According to ωB97M-V//ωB97X-D3(BJ), the gas-phase dissociation GaCl3(NHMe2)⁺ (in loosely held pieces) → GaCl3 + HNMe2⁺ (remark: not checked against measurements) has a dissociation energy D_0 of 0.42 eV.

According to HSE06 + Boltzmann transport with a constant relaxation time, CsCl-type YRh (r²SCAN geometry) (remark: the same calculation in r2SCAN missed its lab check on Hall coefficients for a constant mean free path; the mean Hall coefficient's sign depends on the scattering that is assumed) has an ordinary Hall effect (OHE) coefficient at 295 K (weak field, negative for electrons) of 1.86 ×10⁻¹⁰ m³/C.

According to rev-vdW-DF2//r²SCAN+rVV10, the reaction RuCpEt(CO)2 → C9H9O2Ru* + H* (by C-H scission; RuCpEt(CO)2 = dicarbonyl(cyclopentadienyl)(ethyl)ruthenium) on bare C54-TiSi2(001) (1.57 nm² cell) (remark: r2SCAN+rVV10 missed its lab check on barriers; includes a rearrangement of the surface; the adsorbed molecule has a nearly broken bond; the slab has a lower form) has a surface reaction barrier starting from the adsorbed state of 0.71 eV.

According to transition-state theory on r²SCAN+rVV10, the reaction Ru(tmm)(CO)3 → Ru(tmm)(CO)2* + CO (Ru(tmm)(CO)3 = tricarbonyl(trimethylenemethane)ruthenium) at a full inhibitor layer of dichlorodimethylsilane (bound by SiMe2Cl2 + H* → SiC2H6Cl* + HCl; 2.6 per nm²), less one molecule per cell, on amorphous Si3N4 with 4.3 NH2 and 4.3 NH per nm² (1.16 nm² cell, gas at 10 Pa) (remark: not checked against measurements; an unconfirmed saddle; its edge-sharing tetrahedra may be unusually reactive; one patch of a glass that a learned potential made; the slab has a lower form; with estimated vibrations) has an Arrhenius E$_a$ of the reaction from the adsorbed state at 250 °C of 1.84 eV, a log10 of the pre-exponential factor for the reaction from the adsorbed state in s⁻¹ at 250 °C of 13.5, a log10(k/s⁻¹) from the adsorbed state at 250 °C of -4.3, a lg(k$_{rev}$/s⁻¹), T = 250 °C of 8.1 and a decadic logarithm of the reaction probability per incident molecule at 250 °C of -17.2.

At the r²SCAN+rVV10 level, a shorted capacitor of tetragonal (P4mm) BaTiO3 (001) between Pt(001) electrodes (13 cation planes thick, ending in BaO, fcc Pt strained to fit the film, abrupt single-domain model, at the interface that the polarization points away from) (remark: not checked against measurements) shows an interlayer spacing between the last cation layer of the film and the first electrode layer of 2.67 Å, a corrugation of the electrode plane nearest the film of 0.45 Å, a net Bader charge on the half of the electrode adjacent to the interface of 0.00 e/nm², an average Bader charge of the film's outermost O atoms of -1.17 e and a height of the film's outermost O atom relative to its last cation plane of 0.36 Å.

At the r²SCAN+rVV10 level, the etch step *NbCl2 + *Cl → NbCl3(g) (the Nb is an adatom, and takes Cl from the terrace) on Nb(110) with a terrace Cl density of 0.8 per nm² (1.23 nm² surface cell) (remark: the saddle may be that of another motion) shows an interatomic Nb-Cl distance in the activated complex (bond made by the reaction) of 2.70 Å, a length of the shortest of 3 scissile Nb-Cl bonds in the transition-state geometry of 2.59 Å, a length of the longest of 3 scissile Nb-Cl bonds in the transition-state geometry of 4.73 Å and a lower bound on the imaginary frequency of the transition state of 63 cm^-1.

According to transition-state theory on HSE06-D3(BJ)//r²SCAN+rVV10, the reaction RuCpEt(CO)2 → Ru(C5H5)(CO)2* + Et* (RuCpEt(CO)2 = dicarbonyl(cyclopentadienyl)(ethyl)ruthenium) on amorphous HfO$_2$ surface bearing 6.7 OH groups per nm² (supercell area 1.19 nm², p$_{gas}$ = 10 Pa) (remark: r2SCAN+rVV10 missed its lab check on sticking probabilities; a lower path may exist; a structure isn't fully relaxed; one patch of a glass that a learned potential made; the product can fall back, so it assumes a further step that takes 1 s; the saddle may be that of another motion; with estimated vibrations) has a log10(net TOF / s⁻¹) at 150 °C, without competing reactions of -19.7, a log10(net TOF / s⁻¹) at 250 °C, without competing reactions of -16.3, a log10(net TOF / s⁻¹) at 350 °C, without competing reactions of -15.8 and a log10(net TOF / s⁻¹) at 450 °C, without competing reactions of -15.6.

According to RPBE-D3//r²SCAN+rVV10, WCl5 adsorbed on hydroxylated α-Al2O3(0001), with 15.3 bridging OH per nm² (coverage 0.73 per nm², intact) (remark: not checked against measurements; at best metastable, as a reacted form is lower in r2SCAN+rVV10; a bond of the surface opens) has an adsorption energy (negative if bound) of -1.22 eV.

At the r²SCAN on r²SCAN+rVV10 geometries level, a Cl atom (in ClF; bonded to F, and to 2 O of the surface) of reacted ClF3 (split into ClF (on O) and 2 × F (on Zr)) on hydroxylated m-ZrO$_2$($\bar{1}$11) slab with 4.5 bridge-bonded OH per nm² of surface (adsorbed at an areal density of 0.75/nm²) (remark: other products may be lower) shows a ground-state q$_{Bader}$(Cl) of 1.04 e.

At the DFT-r2SCAN level, Zr on the Al site in Al$_3$Zr intermetallic (Pm$\bar{3}$m, No. 221) shows a ΔV$_{rel}$, 108-site supercell of 11.4 Å3 and a Bader charge of the Zr antisite atom of 0.63 e.

According to PBEsol ΔSCF on r²SCAN geometries, an O atom (bonded to 2 Hf at 2.00 Å and 1 Ti at 2.04 Å; 2.9 Å from the defect's centre; 2.0 Å into the amorphous HfO2 from the electrode's outer plane) at O on N's site (in the electrode's outer plane) in a stack of TiN(001)/amorphous HfO$_2$/TiN(001) (remark: atoms' shifts narrowly missed their lab check; one small model of the interface; the stack has a lower, rebuilt form) has a ΔBE (O 1s, same atom, with defect minus without) of 0.08 eV, an initial-state part of the defect-induced O 1s BE shift (same atom, with vs. without the defect) of 0.07 eV and a final-state contribution to the O 1s core-level shift relative to the same atom without the defect of 0.01 eV.

At the PBE0-D3(BJ)//ωB97X-D3(BJ) level, the gas-phase dissociation InCl(OMe) → InCl + OCH3 (remark: not checked against measurements) shows a 0 K bond dissociation energy of 0.95 eV.

According to RPBE on rescaled r²SCAN geometries, a free-standing [100] nanowire (d = 0.43 nm) of cobalt silicide (CoSi) (P2$_1$3, No. 198) (6 atoms/cell, cell formula Co$_3$Si$_3$, 300 K, I ∥ wire axis) (remark: not checked against measurements; partly reconstructed from the ideal cut; functionals differ widely on its moments) has a ballistic conductance of 2.23 G₀, a ballistic Landauer conductance per cross-sectional area G/A of 1.16 ×10¹⁵ S/m², a per-area ballistic conductance ratio (G/A)/(G/A)_bulk of 15.4, a CRTA conductivity divided by the bulk value at identical τ of 39.5 and a relative contribution of the majority spin channel to the total ballistic conductance of 67 %.

At the DFT-PBEsol level, the band of the skeletal bend at N bonded to two C and Hf (mixed with the skeletal bend at Hf bonded to five C, two N and Si; motion of the slab's own bonds; 2 modes per cell) at the reacting site after the step Si-H* + HfCp(NMe2)3 → Si-Hf(C5H5)(NMe2)2* + HNMe2 on Si(100)-(2×1), with one H on each dimer atom (1.2 nm² cell) (remark: the product may have lower forms; less sure, as it couples to atoms that were held) shows a harmonic vibrational frequency (intensity-weighted average) of 316 cm^-1.

At the r²SCAN+rVV10 level, the etch step *NiF + *F → NiF2(g) (the Ni is an adatom, and takes F from the terrace) on NiAl(110) with 1.1 F per nm² on its terrace (0.92 nm² cell) (remark: the saddle may be that of another motion) shows an atomic charge of the reacting Al atom at the transition state from Bader analysis of 1.99 e, an atomic charge of the reacting Ni atom at the transition state from Bader analysis of 0.11 e and an atomic charge of the reacting F atom at the transition state from Bader analysis of -0.90 e.

According to ωB97M-V//ωB97X-D3(BJ), IrCl2Br2⁺ → Cl⁺ + IrClBr2 in the gas phase (remark: not checked against measurements) has a dissociation energy D_0 of 6.00 eV.